DFT results

Calculations on a freestanding (110)-oriented cubic fluorite CeO$_{2}$ (Fm-3m) film 8 cation layers thick (1 O removed per 42 Å² of each surface, with 2 Cl added in place of each) with r²SCAN+rVV10 (remark: not checked against measurements) yield a mean metal–ligand bond distance ⟨d⟩ in metal layer 1 numbered from the surface and averaged over the two faces of 2.338 angstrom, a mean metal–ligand bond distance ⟨d⟩ in metal layer 2 numbered from the surface and averaged over the two faces of 2.352 angstrom, a mean metal–ligand bond distance ⟨d⟩ in metal layer 3 numbered from the surface and averaged over the two faces of 2.351 angstrom and a mean metal–ligand bond distance ⟨d⟩ in metal layer 4 numbered from the surface and averaged over the two faces of 2.349 angstrom.
With r²SCAN+rVV10, we obtain for one triplet O2 molecule in SiO$_{2}$ glass of ordinary density modelled by the bond-switching method (at the bottleneck of one simulation cell, in a ring of 7 Si and 7 O, centered 2.36 Å from the nearest atom of the unperturbed glass, shortest O–O contact 2.48 Å) (remark: this method missed its lab check on average over such films; the glass is a bond-switching model; the search can miss sites where the gas takes an electron or reacts) an activation energy for permeation, from the gas phase to the top of the easiest path through the glass of 0.68 eV, a diffusion barrier (highest point on the lowest-barrier path through the glass, relative to the lowest-energy site) of 0.98 eV and a zero-point contribution to the permeation barrier of 0.05 eV.
Calculations on O on N's site in wurtzite AlN in P63mc (charge -1, O relaxed off the site, no free-carrier scattering, 1e20 defects/cm³, 300 K, relaxation-time approximation) with HSE06 (partly with r²SCAN force constants) + T-matrix and Boltzmann transport (remark: the same calculation in r2SCAN missed its lab check on dopants that give free carriers; the defect's scattering is probably a little low) yield a 50% accumulation frequency of the lattice thermal conductivity of 6.2 THz and a phonon MFP Λ at κ$_{cum}$/κ$_{L}$ = 50% of 65 nm.
Calculations on a full inhibitor layer of methanesulfonic acid (bound by MeSO3H → CH3SO3* + ½ H2) on clean (111) surface of copper (surface cell area 1.48 nm², 5.4 molecules nm⁻²) with RPBE//r²SCAN+rVV10 (remark: r2SCAN+rVV10 missed its lab check on layers' densities and losses) yield a mean ΔE$_{rxn}$ per molecule of 0.51 eV and a reaction energy for returning the most weakly bound molecule to the layer of 1.33 eV.
With rev-vdW-DF2, we obtain for the dissociation of adsorbed CH$_{3}$CHC(O)CHCCHCHCH into adsorbed CH$_{3}$CHC(O)CHCCHCHC and H on Ru(0001) (remark: not checked against measurements) an energy of reaction with all species adsorbed separately of -0.33 eV.
With ωB97M-V//ωB97X-D3(BJ), we obtain for the gas-phase dissociative ionization e⁻ + RuCp(SiH3)(CO)2 → RuCp(CO)2⁺ + SiH3 + 2 e⁻ (remark: not checked against measurements) a thermochemical onset at 0 K of 9.93 eV.
Calculations on the reaction Rh(Cp)* + O* → Rh* + cyclo[CH(O)CHCHCHCH]* on Rh(211) with harmonic transition-state theory on r²SCAN+rVV10//rev-vdW-DF2 (remark: the same calculation in rev-vdW-DF2 missed its lab check on barriers; the saddle is only one stage's, and another may be higher; a much lower path may exist; DFT didn't follow the whole path; the slab's lower magnetic state isn't used) yield a base-10 logarithm of the per-site forward rate constant in s⁻¹ at 200 °C and unit coverages of -12.0, a base-10 logarithm of the per-site forward rate constant in s⁻¹ at 300 °C and unit coverages of -7.6, a base-10 logarithm of the per-site forward rate constant in s⁻¹ at 400 °C and unit coverages of -4.5 and a log10 k$_{b}$ (s⁻¹ per site, unit coverages) at 300 °C of 2.6.
Calculations on thermal IrSi ALD on IrSi(011) (Si termination, b < a < c) with IrF$_{6}$ precursor followed by Si$_{3}$H$_{8}$ co-reactant (doses: 10 Pa for 2 s then 100 Pa for 10 s, with 5 s purges) with a mean-field microkinetic model on optB88-vdW//rev-vdW-DF2 (worse than guessing on published processes) (remark: this model missed its lab check; some by-products' volatility is assumed; saturation is unsure, as dense layers rebuild the surface; self-limited growth, off the film's composition; the amount may depend on the film's assumed reach) yield a net Ir gain per ALD cycle at a substrate temperature of 100 °C of 4.0 atoms/nm², a net Si gain per ALD cycle at a substrate temperature of 100 °C of 6.7 atoms/nm², a net Ir gain per ALD cycle at a substrate temperature of 200 °C of 5.3 atoms/nm², a net Si gain per ALD cycle at a substrate temperature of 200 °C of 8.8 atoms/nm², a net Ir gain per ALD cycle at a substrate temperature of 300 °C of 15 atoms/nm² and a net Si gain per ALD cycle at a substrate temperature of 300 °C of 25 atoms/nm².
Calculations on the reaction SiH$_{2}$BrI(g) + e⁻ → SiH$_{2}$Br⁺(g) + I(g) + 2e⁻ with r²SCAN-D4//ωB97X-D3(BJ) (remark: not checked against measurements) yield a thermochemical onset at 0 K of 10.97 eV.
Calculations on gaseous OsO3 (name: osmium trioxide) with B2GP-PLYP-D3(BJ)//ωB97X-D3(BJ) (remark: not checked against measurements; spin-contaminated) yield an adiabatic ionisation energy of 11.38 eV.
Calculations on the reaction HfCl4 → HfCl3* + Cl* at a full inhibitor layer of benzenethiol (bound by PhSH + OH* → C6H5S* + H2O; 4.2 per nm²), less one molecule per cell, on amorphous HfO$_{2}$ with 6.7 OH per 100 Å² of surface (supercell area of 1.19 nm²) with r²SCAN+rVV10 (remark: not checked against measurements; one patch of a glass that a learned potential made; the top may be a constrained point on the way into the layer) yield an energy of the transition state with respect to the separated reactants of -0.46 eV, an energy barrier with respect to the adsorbed state of 0.88 eV and an E$_{TS}$(inhibited) − E$_{TS}$(uninhibited), each at its best site of 1.81 eV.
Calculations on an O atom (bonded to 2 Al at 1.79 to 1.86 Å and 1 Zr at 2.06 Å; 2.9 Å from the defect's centre; 1.0 Å into the amorphous Al2O3 from the interface) at interstitial H (charge +1; at the interface) in a stack of amorphous ZrO2 on amorphous Al2O3 with PBEsol ΔSCF on HSE06 geometries (remark: atoms' shifts narrowly missed their lab check; one small model of the interface; includes this model's interface dipole) yield an O 1s core-electron binding energy shift (ΔCEBE), zeroed at the interior average of the amorphous ZrO$_{2}$ film without the defect of 1.00 eV, an initial-state contribution to the O 1s core-level shift relative to the mean line position inside defect-free amorphous ZrO$_{2}$ of 0.25 eV and a final-state contribution to the O 1s core-level shift relative to the mean line inside defect-free amorphous ZrO$_{2}$ of 0.75 eV.
With rev-vdW-DF2, we obtain for the band of the twist of CH2 bonded to C and N (one mode per cell) at the reacting site after the step Si-H* + Hf(NEtMe)4 → Si-NEtMe* + HfH(NEtMe)3 on Si(100)-(2×1), with one H on each dimer atom (1.2 nm² cell) (remark: not checked against measurements; the product may have lower forms) an IR intensity per cell from the dynamic dipole normal to the surface of 1.0 km/mol.
With PBEsol, we obtain for N_i at the Σ9(114)[1$\bar{1}$0] STGB in bcc Mo (1 N atom per 0.21 nm² of GB, loaded normal to the GB at 0 K, lateral dimensions fixed, 36-site bicrystal, minimum width 4.5 Å, GB spacing 14 Å, strain relative to the clean bicrystal length, tension positive) (remark: not fully relaxed) an axial stress at an applied strain of 18% of 15.0 GPa.
With harmonic transition-state theory on rev-vdW-DF2, we obtain for scission of surface-bound CH$_{3}$C(CH)CH into surface-bound CH$_{3}$CCH and CH on the Al/Rh termination of RhAl(110) (remark: this method missed its lab check on barriers; the saddle has no imaginary mode on a rigid slab; the barrier may be too low, as DFT didn't follow the whole path) a log10 k$_{fwd}$ (s⁻¹) at 200 °C of 0.9, a log10 k$_{fwd}$ (s⁻¹) at 300 °C of 3.1, a log10 k$_{fwd}$ (s⁻¹) at 400 °C of 4.6 and a log10 k$_{b}$ (s⁻¹ per site, unit coverages) at 300 °C of 3.3.
Calculations on C15 Al$_{2}$Sc (crystal structure from r2SCAN) with PBEsol + Boltzmann transport with a constant mean free path (remark: the same calculation in r2SCAN missed its lab check) yield a Hall carrier density at 295 K from the absolute value of the average Hall coefficient of 2.13 ×10²² cm⁻³ and a Hall mobility per nm of mean free path at 295 K of 2.11 cm²/(V s).